{"compound": "ScCo", "space_group": "Cmcm", "method": "DFT-r2SCAN", "maximum local spin magnetic moment μ_spin within a sphere [μ_B]": 1.33}
{"compound": "TaVPd₁₄ intermetallic", "space_group": "#123", "method": "DFT-r2SCAN", "maximum local spin magnetic moment μ_spin within a sphere [μ_B]": 1.41}
{"compound": "Fe₄Rh₂Ir₃ intermetallic", "space_group": "#12", "method": "DFT-r2SCAN", "maximum local spin magnetic moment μ_spin within a sphere [μ_B]": 3.20}
{"compound": "MnInGaO4", "space_group": "Imma", "method": "r²SCAN+U", "maximum local spin magnetic moment μ_spin within a sphere [μ_B]": 4.24, "energy of the lowest competing magnetic order relative to the lowest altermagnetic order [meV per magnetic atom]": -4.4}
{"compound": "BaFe4As12", "space_group": "Im-3", "method": "DFT-r2SCAN", "maximum local spin magnetic moment μ_spin within a sphere [μ_B]": 1.36}
{"compound": "copper magnesium vanadium oxide (Cu₂MgV₂O₈)", "space_group": "#14", "method": "r²SCAN+U", "maximum local spin magnetic moment μ_spin within a sphere [μ_B]": 0.71, "average spin splitting in the highest 1 eV of occupied states [eV]": 0.018, "splitting between spin-up and spin-down bands averaged over the bottom 1 eV of empty states [eV]": 0.007, "energy of the lowest competing magnetic order relative to the lowest altermagnetic order [meV per magnetic atom]": -0.1}
{"compound": "GeVSe₃", "space_group": "#11", "method": "r²SCAN+rVV10", "maximum local spin magnetic moment μ_spin within a sphere [μ_B]": 1.79}
{"compound": "RbGd(NH₂)₄", "space_group": "#15", "method": "DFT-r2SCAN", "maximum local spin magnetic moment μ_spin within a sphere [μ_B]": 6.89}
{"compound": "manganese tantalum telluride (MnTa₂Te₄)", "space_group": "#12", "method": "DFT-r2SCAN", "maximum local spin magnetic moment μ_spin within a sphere [μ_B]": 4.27}
{"compound": "FeGeSbO₆", "space_group": "#102", "method": "r²SCAN+U", "maximum local spin magnetic moment μ_spin within a sphere [μ_B]": 4.03, "energy of the lowest competing magnetic order relative to the lowest altermagnetic order [meV per magnetic atom]": -9.8}
{"compound": "La3Al2MoO9", "space_group": "P-3m1", "method": "r²SCAN+U", "maximum local spin magnetic moment μ_spin within a sphere [μ_B]": 1.56}
{"compound": "MnPtAuZn intermetallic", "space_group": "#119", "method": "DFT-r2SCAN", "maximum local spin magnetic moment μ_spin within a sphere [μ_B]": 4.11}
{"compound": "magnesium cobalt silicide (Mg₂Co₂Si)", "space_group": "#127", "method": "DFT-r2SCAN", "maximum local spin magnetic moment μ_spin within a sphere [μ_B]": 1.03, "energy of the lowest competing magnetic order relative to the lowest altermagnetic order [meV per magnetic atom]": -14}
{"compound": "calcium copper iridium oxide (Ca₃CuIrO₆)", "space_group": "#15", "method": "DFT-r2SCAN", "maximum local spin magnetic moment μ_spin within a sphere [μ_B]": 0.60, "average spin splitting in the highest 1 eV of occupied states [eV]": 0.028, "splitting between spin-up and spin-down bands averaged over the bottom 1 eV of empty states [eV]": 0.017, "energy of the lowest competing magnetic order relative to the lowest altermagnetic order [meV per magnetic atom]": 0.7}
{"compound": "Cu4O(AsO4)2", "space_group": "Pnma", "method": "r²SCAN+U", "maximum local spin magnetic moment μ_spin within a sphere [μ_B]": 0.73, "energy of the lowest competing magnetic order relative to the lowest altermagnetic order [meV per magnetic atom]": -1.3}
{"compound": "Ti2NiCu", "space_group": "Pmm2", "method": "DFT-r2SCAN", "maximum local spin magnetic moment μ_spin within a sphere [μ_B]": 0.36}
{"compound": "ferrous aluminate (FeAl₂O₄)", "space_group": "#141", "method": "r²SCAN+U", "maximum local spin magnetic moment μ_spin within a sphere [μ_B]": 3.32}
{"compound": "12R-Ba₄ZrRu₃O₁₂", "method": "DFT-r2SCAN", "maximum local spin magnetic moment μ_spin within a sphere [μ_B]": 1.11}
{"compound": "gadolinium aluminum sulfide (Gd₃AlS₆)", "space_group": "#36", "method": "DFT-r2SCAN", "maximum local spin magnetic moment μ_spin within a sphere [μ_B]": 6.97, "average spin splitting in the highest 1 eV of occupied states [eV]": 0.009, "splitting between spin-up and spin-down bands averaged over the bottom 1 eV of empty states [eV]": 0.004, "energy of the lowest competing magnetic order relative to the lowest altermagnetic order [meV per magnetic atom]": 0.0}
{"compound": "MnAu₈ intermetallic", "space_group": "#139", "method": "DFT-r2SCAN", "maximum local spin magnetic moment μ_spin within a sphere [μ_B]": 4.37}
{"compound": "LaFeTeO₆", "space_group": "#163", "method": "r²SCAN+U", "maximum local spin magnetic moment μ_spin within a sphere [μ_B]": 4.02}
{"compound": "rubidium silver plutonium selenide (RbAgPuSe₃)", "space_group": "#63", "method": "r²SCAN+rVV10", "maximum local spin magnetic moment μ_spin within a sphere [μ_B]": 4.29, "energy of the lowest competing magnetic order relative to the lowest altermagnetic order [meV per magnetic atom]": -21}
{"compound": "niobium iron silicide (NbFeSi)", "space_group": "#11", "method": "DFT-r2SCAN", "maximum local spin magnetic moment μ_spin within a sphere [μ_B]": 2.25}
{"compound": "plutonium iron silicide (PuFe₂Si₂)", "space_group": "#12", "method": "DFT-r2SCAN", "maximum local spin magnetic moment μ_spin within a sphere [μ_B]": 4.78}